[PBEsol] monoclinic Bi₂Cu₄CoPt₅ [No. 8]: E_f = 0.02 eV atom⁻¹